alpha-Al2O3, substitutional cadmium on the aluminum site, most stable configuration of each charge state by r2SCAN (remark: not checked against measurements) -> transition level above valence band (+1/0) 0.52 eV, pressure coefficient of the transition level's height above the valence band (+1/0) 2 meV/GPa, pressure coefficient of the transition level's depth below the conduction band (+1/0) 48 meV/GPa
clean W(110), HfCl4 adsorbed on a full inhibitor layer of butanethiol (bound by BuSH → C4H9* + S* + ½ H2; 2.7 per nm²), surface cell area 1.48 nm², p = 10 Pa by transition-state theory on r²SCAN+rVV10 (remark: not checked against measurements; with estimated vibrations) -> log10 of the equilibrium fractional coverage by the intact molecule, ignoring reactions (250 °C) -7.7
SiO2 film on (11-20)-oriented 4H-SiC, mean line of the regular C atoms inside the 4H-SiC in a stack by HSE06 ΔSCF (remark: one small model of the interface) -> core-level C 1s binding energy (from the valence band maximum of 4H-SiC, calibrated to one measured line) 281.50 eV
polar orthorhombic (Pca21) HfO2 with Sr on 3.12% of the cation sites and compensating vacancies on 1.56% of the O sites, (001) film at +3% biaxial strain, one quasi-random Hf31SrO63 cell, uniform polarization reversal with oxygen crossing the cation planes, through Pbcm by PBEsol (remark: not checked against measurements) -> switching barrier 169.4 meV per formula unit, energy of the reversed state relative to the start, with the dopants left in place 0.0 meV per formula unit, spontaneous polarization (half the charge switched along c) 72.5 μC/cm²
HfZrO4 in No. 7, vacant oxygen site paired with substitutional aluminum on the hafnium site, polar orthorhombic phase, Hf and Zr in alternate (001) planes, charge 0, spin 1/2, on the O site with 2 Hf and 2 Zr at a mean 2.19 Å, about C1 symmetry, nucleus: O with 2 Hf at 2.14 to 2.21 Å and 2 Zr at 2.14 to 2.26 Å, 2.21 Å from the atom with the most spin by r²SCAN on HSE06 geometries -> quadrupole coupling eQVzz/h of ¹⁷O -1.46 MHz, net spin on the atom (in its Voronoi cell) 0.056 electrons
Ca-Si co-doped wurtzite GaN with 12.5% Ca and 12.5% Si on the cation sites, zero stress, one Ga36Ca6Si6N48 SQS supercell, coherent switching path through the planar layered-hexagonal structure by HSE06 on r²SCAN+rVV10 geometries (remark: not checked against measurements) -> switching barrier 420.1 meV per formula unit
gas-phase reaction RhI3 → RhI2 + I by CCSD(T)//PBE0-D3(BJ) (remark: not checked against measurements; a large T1 diagnostic; the program warned about an electronic state; a ground state's spin is unsure) -> reaction enthalpy at 298 K 196.0 kJ/mol
amorphous AlF3, reaction Al(PMe3)* + PMe3(g) → Al(PMe3)2* at a top Al atom (originally bonded to 5 F), 1.39 nm² cell by HSE06-D3(BJ)//r²SCAN+rVV10 (remark: not checked against measurements; a state may be metastable; one site of one small amorphous model) -> reaction energy of the ligand's uptake -1.18 eV
gaseous PtI2, 10 Pa in 100 Pa of N2 by unimolecular rate theory on r²SCAN-D4//PBE0-D3(BJ) (remark: the same calculation in ωB97M-V missed its lab check on main-group rates; spin-orbit coupling is treated only roughly; the program warned about an electronic state) -> log10 of an upper bound on the total one-step unimolecular decomposition rate in s⁻¹ (100 °C) -26.3, log10 of an upper bound on the total one-step unimolecular decomposition rate in s⁻¹ (200 °C) -18.6, log10 of an upper bound on the total one-step unimolecular decomposition rate in s⁻¹ (300 °C) -13.6, log10 of an upper bound on the total one-step unimolecular decomposition rate in s⁻¹ (400 °C) -10.1
gas-phase dissociation Cu(dmap) → Cu + dmap, dmap: 1-dimethylamino-2-propoxo by PBE0-D3(BJ)//ωB97X-D3(BJ) (remark: not checked against measurements) -> bond dissociation energy at 0 K 2.77 eV
NiSi in No. 62, freestanding 0.67 nm thick membrane with (010) surface orientation, made, 4 atomic layers thick, top surface covered by an ordered fluorine overlayer at 3.5 atoms nm⁻² by RPBE on rescaled r²SCAN geometries (remark: this method missed its lab check on elements' work functions) -> work function (mean of the top and bottom faces) 4.90 eV
polar orthorhombic Hf0.5Zr0.5O2 with Ti substituting for 9.38% of the cations, cell and ions relaxed to zero stress, single Zr15Hf14Ti3O64 SQS cell by LDA -> mean static permittivity (at fixed strain) 26.1, static permittivity along the long axis a (at fixed strain) 22.6, static permittivity along b (at fixed strain) 28.4, static permittivity along the polar axis c (at fixed strain) 27.3
β-Si3N4(0001) with 6.0 OH/nm² and 6.0 NH/nm², tricarbonyl(cycloheptatriene)molybdenum adsorbed, in-plane cell area 1.50 nm² by rev-vdW-DF2//r²SCAN+rVV10 (remark: not checked against measurements; the slab has a lower form) -> molecular adsorption energy (negative if bound) -0.66 eV
clean Ru(0001), (cyclopentadienyl)trimethoxohafnium adsorbed on a full inhibitor layer of aniline (bound by aniline → C6H6N* + ½ H2; 1.9 per nm²), surface cell area 1.57 nm², p = 10 Pa by transition-state theory on rev-vdW-DF2//r²SCAN+rVV10 (remark: not checked against measurements; with estimated vibrations) -> log10 of the equilibrium fractional coverage by the intact molecule, ignoring reactions (250 °C) -10.4
hydroxylated α-cristobalite SiO2(101) with 4.9 single silanols per nm², reaction O-SiH(NMe2)2* + H2O → O-SiH(NMe2)(OH)* + HNMe2 (co-reactant's ligand exchange; following O-H* + SiH(NMe2)3 → O-SiH(NMe2)2* + HNMe2; the grafted Si is bonded to one O of the surface), in-plane supercell area 1.63 nm² by ωB97M-V//r²SCAN+rVV10 (remark: r2SCAN+rVV10 missed its lab check on barriers; a higher saddle may lie on the way; other bonds change too; the by-product is still bonded) -> reverse barrier (from the adsorbed products) 0.56 eV
pristine RuAl (110) facet, surface Ru atom (bonded to 6 Al and 4 Ru, and to Cl of the adsorbate; level with the adsorbate-free surface's top heavy atom; one of 2 alike) beside reacted ClF3 (split into Cl (on Al and Ru), F (on Al and Ru) and 2 × F (on Al)), surface coverage 1.00 nm⁻² by r²SCAN+rVV10 (remark: other products may be lower) -> shortest bond length Ru-Al 2.48 Å, longest bond length Ru-Al 2.72 Å, shortest bond length Ru-Ru 2.76 Å, longest bond length Ru-Ru 3.23 Å, bond length Ru-Cl (to the adsorbate) 2.53 Å